Calculated properties

r2SCAN+rVV10 gives CoGa<sub>3</sub>Ni<sub>2</sub> in P4/mmm, tetragonal (pressure: 6 GPa) a density of states within about 0.2 eV of the Fermi level of 0.458 states/eV per atom.
PBEsol+SOC gives AsLaPt in P-6m2, hexagonal a density of states within about 0.2 eV of the Fermi level of 0.382 states/eV per atom and a mean Fermi velocity of 3.548 10⁵ m/s.
OFR2 predicts that AuBaGe in P6<sub>3</sub>/mmc, hexagonal has a density of states within about 0.2 eV of the Fermi level of 0.822 states/eV per atom.
r2SCAN+rVV10 gives Al<sub>4</sub>CoRh<sub>2</sub> in R-3m, rhombohedral a density of states within about 0.2 eV of the Fermi level of 0.537 states/eV per atom.
PBEsol gives CuRu<sub>4</sub>Ti<sub>3</sub> in R-3m, rhombohedral (constrained to the Ti<sub>3</sub>Ru<sub>4</sub>Al lattice) a density of states within about 0.2 eV of the Fermi level of 0.705 states/eV per atom.
rev-vdW-DF2 predicts that Ge<sub>2</sub>Nb in I4/mmm, tetragonal has a density of states within about 0.2 eV of the Fermi level of 0.320 states/eV per atom and a mean Fermi velocity of 6.773 10⁵ m/s.
WC gives Mo<sub>4</sub>NbTa in Cmm2, orthorhombic a density of states within about 0.2 eV of the Fermi level of 0.555 states/eV per atom.
N12 predicts that Cu<sub>3</sub>SiZr<sub>2</sub> in R-3m, rhombohedral (remark: doubtful: a missing or small moment may come from starting with too little spin, or none) has a density of states within about 0.2 eV of the Fermi level of 1.251 states/eV per atom, a spin polarisation near the Fermi level of 0.68 % and a largest spin moment on one atom of 0.032 μB.